First-principles data

Calculations on the (110) surface of CsLiCrO4 (F-43m) (5.8 Å film) with GGA-PBE (remark: doubtful) yield a mean distance to the nearest neighbour of 1.881 Å, a distance between the film's outermost nuclei of 3.812 Å and a shortest distance between two atoms of 1.645 Å.
Calculations on the (100) surface of PdNiGeSi (Pmn21) (6.9 Å film) with GGA-PBEsol yield a mean distance to the nearest neighbour of 2.320 Å, a distance between the film's outermost nuclei of 5.190 Å and a shortest distance between two atoms of 2.261 Å.
Calculations on the (110) face of CoMn (Pm-3m, No. 221) (thickness t = 6.0 Å) with GGA-PBEsol yield a mean distance to the nearest neighbour of 2.378 Å, a distance between the film's outermost nuclei of 4.049 Å and a shortest distance between two atoms of 2.319 Å.
With GGA-PBEsol, we obtain for the (110) face of Hf2CN (P4/mmm, No. 123) (thickness t = 6.8 Å) a mean distance to the nearest neighbour of 2.227 Å, a distance between the film's outermost nuclei of 4.691 Å and a shortest distance between two atoms of 2.159 Å.
Calculations on a 2D sheet of TiCrCl6 (C2, No. 5) (number of layers: 1) with rev-vdW-DF2 yield a mean distance to the nearest neighbour of 2.369 Å, a height between the outermost atoms of 2.721 Å and a lattice constant a of 6.098 Å.
With GGA-PBE, we obtain for the (10-10) surface of PtSb2 (P-3m1) (10.4 Å film) a mean distance to the nearest neighbour of 2.652 Å, a distance between the film's outermost nuclei of 8.752 Å and a shortest distance between two atoms of 2.636 Å.
With LDA, we obtain for the (100) face of La3Sn7 (Cmmm, No. 65) (thickness t = 9.1 Å) a mean distance to the nearest neighbour of 3.102 Å, a distance between the film's outermost nuclei of 7.131 Å and a shortest distance between two atoms of 2.874 Å.
Calculations on a 2D sheet of Mo4ReS10 (Cm, No. 8) (number of layers: 1) with PBE+D3(BJ) yield a mean distance to the nearest neighbour of 2.390 Å, a height between the outermost atoms of 3.186 Å, a lattice constant a of 3.147 Å and a lattice constant b of 27.51 Å.
With GGA-PBEsol, we obtain for the (110) face of YSc2N3 (I4/mmm, No. 139) (thickness t = 9.3 Å) a mean distance to the nearest neighbour of 2.205 Å, a distance between the film's outermost nuclei of 7.131 Å and a shortest distance between two atoms of 2.142 Å.
With GGA-PBEsol, we obtain for the (100) face of D022 VNi3 (I4/mmm, No. 139) (thickness t = 3.5 Å) a mean distance to the nearest neighbour of 2.337 Å, a distance between the film's outermost nuclei of 1.789 Å and a shortest distance between two atoms of 2.310 Å.
With GGA-PBE, we obtain for the (010) face of ScInS3 (Cm, No. 8) (thickness t = 7.6 Å) a mean distance to the nearest neighbour of 2.461 Å, a distance between the film's outermost nuclei of 7.690 Å and a shortest distance between two atoms of 2.360 Å.
With GGA-PBE, we obtain for the (100) face of rutile VO2 (P42/mnm, No. 136) (thickness t = 11.5 Å) a mean distance to the nearest neighbour of 1.856 Å, a distance between the film's outermost nuclei of 11.13 Å and a shortest distance between two atoms of 1.750 Å.
Calculations on a (100) thin film of CoPd (≈8-Å-thick layer, film plane {110} in the underlying cubic frame, outermost Pd exchanged for Cu) with GGA-PBEsol yield a mean distance to the nearest neighbour of 2.409 Å, a height between the outermost atoms of 6.402 Å and a distance from a replaced site to the nearest atom of the rest of the film of 2.451 Å.
With GGA-PBE, we obtain for the (100) face of IrNiGe2 (Pmn21, No. 31) (thickness t = 5.4 Å) a mean distance to the nearest neighbour of 2.405 Å, a distance between the film's outermost nuclei of 3.579 Å and a shortest distance between two atoms of 2.365 Å.
With r²SCAN, we obtain for the (101) face of Na4SSe (P4/mmm, No. 123) (thickness t = 7.7 Å) a mean distance to the nearest neighbour of 2.817 Å, a distance between the film's outermost nuclei of 5.580 Å and a shortest distance between two atoms of 2.778 Å.
Calculations on the (100) face of Sr2TiSnO6 (I4/m, No. 87) (thickness t = 11.3 Å) with GGA-PBE yield a mean distance to the nearest neighbour of 2.059 Å, a distance between the film's outermost nuclei of 10.76 Å and a shortest distance between two atoms of 1.759 Å.
Calculations on the (11-20) face of Cd2ZnTe3 (P3m1, No. 156) (thickness t = 4.6 Å) with GGA-PBE yield a mean distance to the nearest neighbour of 2.700 Å, a distance between the film's outermost nuclei of 2.954 Å and a shortest distance between two atoms of 2.601 Å.
With GGA-PBEsol, we obtain for a (10-10) thin film of AlN (about 8 Å thick, with scandium in place of the outermost aluminum) a mean distance to the nearest neighbour of 1.899 Å, a height between the outermost atoms of 6.618 Å and a distance from a replaced site to the nearest atom of the rest of the film of 1.991 Å.
Calculations on the (10-10) face of MAX-phase Ta2GaC (thickness t = 8.0 Å) with GGA-PBEsol yield a mean distance to the nearest neighbour of 2.279 Å, a distance between the film's outermost nuclei of 6.964 Å and a shortest distance between two atoms of 2.120 Å.
With r²SCAN, we obtain for the (110) face of PdNiSi2 (Pmm2, No. 25) (thickness t = 11.4 Å) a mean distance to the nearest neighbour of 2.347 Å, a distance between the film's outermost nuclei of 9.321 Å and a shortest distance between two atoms of 2.274 Å.
With GGA-PBEsol, we obtain for the (010) face of VWCo2Si2 (Pmc21, No. 26) (thickness t = 13.6 Å) a mean distance to the nearest neighbour of 2.318 Å, a distance between the film's outermost nuclei of 12.32 Å and a shortest distance between two atoms of 2.200 Å.
With GGA-PBE, we obtain for the (110) face of PdSe2 (Pa-3, No. 205) (thickness t = 8.8 Å) a mean distance to the nearest neighbour of 2.451 Å, a distance between the film's outermost nuclei of 8.649 Å and a shortest distance between two atoms of 2.368 Å.
With LDA, we obtain for the (001) face of AuZr2 (I4/mmm, No. 139) (thickness t = 17.1 Å) a mean distance to the nearest neighbour of 2.916 Å, a distance between the film's outermost nuclei of 14.91 Å and a shortest distance between two atoms of 2.907 Å.
With GGA-PBE, we obtain for the (110) face of tetragonal AgGaS2 (thickness t = 4.1 Å) a mean distance to the nearest neighbour of 2.302 Å, a distance between the film's outermost nuclei of 3.145 Å and a shortest distance between two atoms of 2.248 Å.
Calculations on the (010) face of SnGeSeTe (R3m, No. 160) (thickness t = 6.3 Å) with GGA-PBEsol yield a mean distance to the nearest neighbour of 2.638 Å, a distance between the film's outermost nuclei of 4.195 Å and a shortest distance between two atoms of 2.556 Å.
With GGA-PBEsol, we obtain for the (100) surface of MnFe5 (C2/m) (6.8 Å film) a mean distance to the nearest neighbour of 2.338 Å, a distance between the film's outermost nuclei of 5.524 Å and a shortest distance between two atoms of 2.307 Å.
With LDA, we obtain for the (100) face of Li3Mo2AlO6 (C2/m, No. 12) (thickness t = 13.5 Å) a mean distance to the nearest neighbour of 1.932 Å, a distance between the film's outermost nuclei of 12.09 Å and a shortest distance between two atoms of 1.781 Å.
Calculations on the (010) face of CdZnO2 (Cm, No. 8) (thickness t = 5.1 Å) with r²SCAN yield a mean distance to the nearest neighbour of 1.971 Å, a distance between the film's outermost nuclei of 3.606 Å and a shortest distance between two atoms of 1.870 Å.
Calculations on a (001) film of TaB (about 8 Å thick, with W for the outermost Ta) with GGA-PBEsol yield a mean distance to the nearest neighbour of 2.053 Å, a height between the outermost atoms of 6.119 Å and a distance from a replaced site to the nearest atom of the rest of the film of 2.267 Å.
With GGA-PBEsol, we obtain for the (111) face of L12 Fe3Ni (thickness t = 8.0 Å) a mean distance to the nearest neighbour of 2.467 Å, a distance between the film's outermost nuclei of 6.178 Å and a shortest distance between two atoms of 2.459 Å.
With GGA-PBEsol, we obtain for the (110) face of LaZn2 (Imma, No. 74) (thickness t = 7.9 Å) a mean distance to the nearest neighbour of 2.712 Å, a distance between the film's outermost nuclei of 6.829 Å and a shortest distance between two atoms of 2.550 Å.
With GGA-PBEsol, we obtain for the (100) face of GeSiO4 (P-421m, No. 113) (thickness t = 4.3 Å) a mean distance to the nearest neighbour of 1.743 Å, a distance between the film's outermost nuclei of 4.025 Å and a shortest distance between two atoms of 1.705 Å.